compound	symmetry	system	method	remark	result
hexagonal indium(III) nitride	P6₃mc	threading screw (c-type) dislocation, screw dislocation, b = [0001], line parallel to b, lowest-energy core configuration found, dipole cell with cores 20 Å apart	r2SCAN meta-GGA	not checked against measurements; the cell has little or no gap, so it may not be converged; a split core, whose energy depends on the cell	Ec at r0 = b 1.684 eV/Å; dislocation line energy (core + elastic) 2.264 eV/Å
Cl₂ on an isolated monolayer of MoS₂	-	coverage 0.72 × 10¹⁴ cm⁻², molecular state	ωB97M-V//r²SCAN+rVV10	not checked against measurements	adsorption energy, defined as E(adsorbate/surface) − E(surface) − E(free adsorbate) -0.15 eV
an O vacancy with added 2 H near the interface of amorphous HfO2 on amorphous InGa3Zn2O8	-	1.4 Å into the amorphous InGa3Zn2O8 from interface 1	TASK	one site in one model; the glass itself may hold the carrier; the passivant doesn't stay bonded at the defect; includes a wider rearrangement of the stack; the same calculation in HSE06 missed its lab check	Et − Ev (+4/+2), a-InGa₃Zn₂O₈ 2.29 eV
beta-silicon nitride	P6₃/m	point defect S(N), N 2c site on the threefold axis, +1 charge state, free-carrier scattering neglected, directionally averaged	r²SCAN + T-matrix and Boltzmann transport	this method missed its lab check on dopants that give free carriers; the defect's scattering is probably a little low; this method makes the pure crystal's conductivity far too high; a defect's relative effect may be much too large	number density of defects degrading the 300 K lattice thermal conductivity by 10% 1e+19 per cm³; number density of defects degrading the 300 K lattice thermal conductivity by 50% 1.9e+20 per cm³